First-principles data

According to r²SCAN with HSE06 band edges, Ni on Nb's site in fergusonite LuNbO4 (C2/c) (remark: further charges may be stable) has a photoluminescence linewidth at 300 K for recombination of a valence-band hole with the defect in charge state -3 of 0.56 eV.
At the r²SCAN with HSE06 band edges level, Pm(Mg) in columbite-type magnesium niobate (remark: further charges may be stable) shows a photoluminescence linewidth at 300 K for recombination of a valence-band hole with the defect in charge state 0 of 0.64 eV.